Calculated properties

rev-vdW-DF2 gives the reaction Ru(acac)3* + O* → Ru(acac)2* + CH3C(O)2CHC(CH3)O* on Ru(0001) (acac: acetylacetonate) (remark: the saddle is only one stage's, and another may be higher; DFT didn't follow the whole path) a d(Ru–O) at the transition state for the bond being cleaved of 2.08 Å, a C-O bond length in the transition state (forming bond) of 1.65 Å, a ν$_{imag}$ of the transition state (magnitude, slab frozen) of 217 1/cm, a net Bader charge of the adsorbate at the transition state of -2.00 e and a zero-point energy correction to the forward activation energy of -0.02 eV.